LDA gives cerium-doped tetragonal-phase HfO2 (P42/nmc), doping level 6.25% of cation sites (epitaxially strained to the (111) plane of the polar phase at +3% biaxial strain, in its own lowest-energy orientation, single Hf30Ce2O64 SQS) (remark: not checked against measurements; the tetragonal cell is distorted, and is tetragonal only on average) a shortest cell edge in the pseudocubic setting of 5.054 Å, an intermediate edge length of the pseudocubic cell of 5.099 Å and a longest edge of the pseudocubic cell of 5.186 Å.
r2SCAN+rVV10 gives the SnS-type GeS monolayer (ε_xx = ε_yy = +2%, geometry optimized from a polar structure) (remark: not checked against measurements) an E_v(Γ) vs. top-surface vacuum level of -5.382 eV and a conduction band edge at a fraction 0.77 of the path from Γ to Y with respect to the vacuum level above the slab of -3.291 eV.
LAK on r2SCAN geometries gives a Zn atom (bonded to 5 O; 3.59 Å from the defect) at an O vacancy holding one H (charge +1; as H on metal; the missing O was bonded to 1 In, 2 Ga and 1 Zn; nearest metals Ga at 1.8 Å, Ga at 2.1 Å, In at 2.2 Å, Zn at 2.4 Å and Zn at 3.6 Å) in amorphous phase of In-Ga-Zn-O with 1:2:1 cation stoichiometry (remark: such values missed their lab check; a learned potential made the glass) a C_Q(⁶⁷Zn) of -30.7 MHz.
HSE06 (partly with r2SCAN force constants) + T-matrix and Boltzmann transport gives an As_C center in 4H-SiC (polytype 4H, site C_h, q = +1, N_def = 1E20 cm^-3, carrier scattering excluded) (remark: the same calculation in r2SCAN missed its lab check on dopants that give free carriers; the defect's scattering is probably a little low) a ⟨τ_ph-def⁻¹⟩ at 2 THz (IFC perturbation only) of 0.046 ns⁻¹, a ⟨τ_ph-def⁻¹⟩ at 3 THz (IFC perturbation only) of 0.25 ns⁻¹, a ⟨τ_ph-def⁻¹⟩ at 4 THz (IFC perturbation only) of 0.86 ns⁻¹, a ⟨τ_ph-def⁻¹⟩ at 6 THz (IFC perturbation only) of 6.5 ns⁻¹, a ⟨τ_ph-def⁻¹⟩ at 8 THz (IFC perturbation only) of 80 ns⁻¹ and a ⟨τ_ph-def⁻¹⟩ at 12 THz (IFC perturbation only) of 59 ns⁻¹.
LAK gives interstitial H in a TiN(001)/m-HfO2(010)/TiN(001) stack with an excess of 3.7 O per nm² (interface 1, 2.7 Å on the electrode side, density per area 9.4×10¹³ cm⁻²) (remark: one site in one model; only its sign was checked against measurements) an electron injection barrier shift (positive = EWF increase) of -0.02 eV.
HISS gives F on O's site in amorphous In-Zn oxide (In:Zn = 1:5) (mean over sites) (remark: a learned potential made the glass; not checked against measurements; the sites that gave a value needn't be typical) a reaction energy for filling the oxygen vacancy with ½F2 (charge state 0 → +1, Fermi level at the CBM, negative if favorable) of -4.76 eV and a reaction energy for filling the oxygen vacancy with ½F2 (charge state +2 → +1, Fermi level at the CBM, negative if favorable) of -4.90 eV.
PBEsol (partly with r2SCAN force constants) + T-matrix and Boltzmann transport gives Hf on Mg's site in MgO in Fm-3m (charge +2, no free-carrier scattering, 1e20 defects/cm³) (remark: the same calculation in r2SCAN missed its lab check on dopants that give free carriers; the defect's scattering is probably a little low) a lattice contribution to thermal conductivity at room temperature including boundary scattering with L_b = 20 nm of 15.7 W/mK, a lattice contribution to thermal conductivity at room temperature including boundary scattering with L_b = 100 nm of 23.1 W/mK and a lattice contribution to thermal conductivity at room temperature including boundary scattering with L_b = 1000 nm of 29.1 W/mK.
ωB97X-D3(BJ) predicts that gaseous Hf(NMe2)3(NEtMe) (name: tris(dimethylamido)(ethylmethylamido)hafnium) has a smallest hafnium–nitrogen internuclear separation (central atom to ligand) of 2.046 Å, a maximum Hf–N distance (central atom to ligand) of 2.053 Å, a narrowest N–Hf–N angle of 107 deg and a widest angle at hafnium between two Hf–N bonds of 113 deg.
RPBE gives Zr-doped Σ13 (320)[001] symmetric tilt grain boundary in fcc Cu (Γ = 1/0.69 atoms/nm²) (remark: the same calculation in r2SCAN missed its lab check) a solute segregation energy to the lowest-energy site from a substitutional site in bulk Cu (negative if bound) of -1.04 eV.
transition-state theory on r2SCAN+rVV10 gives the reaction [C4H9O3P]H* + MoO2Cl2 → [C4H9O3P]MoO2Cl* + HCl at a full inhibitor layer of butylphosphonic acid (bound by BuPO3H2 + OH* → PC4H10O3* + H2O; 3.4 per nm²), less one molecule per cell, on non-crystalline SiO2 with 4.1 surface OH groups per square nanometer (1.45 nm² slab cell, gas phase at 10 Pa) (remark: not checked against measurements; one patch of a glass that a learned potential made; the slab has a lower form; with estimated vibrations) a log10 of the fraction of impinging molecules that react at 400 °C of -0.6.
HSE06-D3(BJ)//r2SCAN+rVV10 gives the reaction Zr* + 4 F* + 2 HI(g) → Zr vacancy + ZrF2I2(g) + 2 HF(g) at a top Zr atom (originally bonded to 6 F) on β-ZrF4 (100) surface (in-plane supercell area: 1.54 nm2) (remark: r2SCAN+rVV10 missed its lab check on which materials etch) a ΔE_overall per atom removed of 3.54 eV.
r2SCAN on r2SCAN+rVV10 geometries predicts that a slab model of the tetragonal Hf0.5Zr0.5O2 (110) surface (P42/nmc, free-standing, 6 cation layers) (1 NH3 adsorbed on each side of the slab per 26 Å² cell, Hf and Zr on alternating planes, indexed to a 3.6 × 3.6 × 5.2 Å bulk cell) (remark: not checked against measurements) has an energy of the parent bulk crystal relative to the bulk monoclinic (P21/c) phase of 114.1 meV per cation.